First-principles data

r²SCAN+rVV10 run on non-crystalline Si30.1Sr12.3O27.6N29.9 (remark: a learned potential made the glass) finished: density = 3.332 g/cm³, Young's modulus = 99.354 GPa, mean coordination of the cations = 4.769, mean bond length = 2.092 Å, formation energy = -2.083 eV/atom
r²SCAN+rVV10 run on amorphous B36Ge34Si30 oxide (remark: a learned potential made the glass) finished: density = 2.648 g/cm³, Young's modulus = 41.380 GPa, mean coordination of the cations = 3.651, mean bond length = 1.594 Å, formation energy = -2.363 eV/atom
r²SCAN+rVV10 run on non-crystalline Hf25.5Al7.5Zr4.5O45N17.5 (remark: a learned potential made the glass) finished: density = 8.299 g/cm³, Young's modulus = 163.567 GPa, mean coordination of the cations = 5.791, mean bond length = 2.086 Å, formation energy = -3.030 eV/atom
r²SCAN+rVV10 run on non-crystalline germanium-tellurium-selenium (26 at.% Ge, 39 at.% Te and 35 at.% Se) (remark: a learned potential made the glass) finished: density = 4.869 g/cm³, Young's modulus = 18.261 GPa, mean coordination = 2.557, mean bond length = 2.529 Å, formation energy = -0.064 eV/atom
r²SCAN+rVV10 run on non-crystalline IGTO (In:Ga:Sn = 48:36:16) (remark: a learned potential made the glass) finished: density = 6.297 g/cm³, Young's modulus = 109.487 GPa, mean coordination of the cations = 5.328, mean bond length = 2.058 Å, formation energy = -1.850 eV/atom
r²SCAN+rVV10 run on non-crystalline Nb-Ti-O (cation ratio Nb:Ti = 51:49) (remark: a learned potential made the glass) finished: density = 4.252 g/cm³, Young's modulus = 91.670 GPa, mean coordination of the cations = 5.590, mean bond length = 1.945 Å, formation energy = -3.044 eV/atom
a learned potential run on non-crystalline arsenic-antimony-tellurium-selenium (17 at.% As, 13 at.% Sb, 14.7 at.% Te and 55.3 at.% Se) finished: density = 4.822 g/cm³, number density = 31.912 atoms/nm³
r²SCAN+rVV10 run on non-crystalline P-doped SiO2 (20 cation % P) (remark: a learned potential made the glass) finished: density = 2.299 g/cm³, Young's modulus = 60.154 GPa, mean coordination of the cations = 4.026, mean bond length = 1.606 Å, formation energy = -2.803 eV/atom
r²SCAN+rVV10 run on non-crystalline Si-La-B-O (cation ratio Si:La:B = 50:40:10) (remark: a learned potential made the glass) finished: density = 4.28 g/cm³
a learned potential run on non-crystalline gallium-arsenic-selenium (15 at.% Ga, 32 at.% As and 53 at.% Se) finished: density = 4.479 g/cm³, number density = 35.357 atoms/nm³, mean coordination = 2.733
r²SCAN+rVV10 run on non-crystalline Hf-Si-Al-O (cation ratio Hf:Si:Al = 57:26:17) (remark: a learned potential made the glass) finished: density = 6.585 g/cm³, Young's modulus = 118.516 GPa, mean coordination of the cations = 5.359, mean bond length = 1.968 Å, formation energy = -3.412 eV/atom
r²SCAN+rVV10 run on non-crystalline Al-Ti-Si-Y-O (cation ratio Al:Ti:Si:Y = 30:24:23:23) (remark: a learned potential made the glass) finished: density = 3.671 g/cm³, Young's modulus = 109.720 GPa, mean coordination of the cations = 5.103, mean bond length = 1.956 Å, formation energy = -3.327 eV/atom
r2SCAN meta-GGA run on amorphous zirconium-niobium-phosphorus (67 at.% Zr, 18 at.% Nb and 15 at.% P) (remark: a learned potential made the glass) finished: density = 6.625 g/cm³, mean coordination = 12.17, mean bond length = 3.099 Å, formation energy = -0.359 eV/atom
r2SCAN meta-GGA run on amorphous nickel-silicon (73 at.% Ni and 27 at.% Si) (remark: a learned potential made the glass; some cells are partly ordered) finished: density = 7.71 g/cm³
r²SCAN+rVV10 run on amorphous Hf76Ta17Zr7 oxide (remark: a learned potential made the glass) finished: density = 9.021 g/cm³, Young's modulus = 142.889 GPa, mean coordination of the cations = 6.378, mean bond length = 2.087 Å, formation energy = -3.597 eV/atom
r²SCAN+rVV10 run on amorphous Zr50Bi39Nb11 oxide (remark: a learned potential made the glass) finished: density = 6.74 g/cm³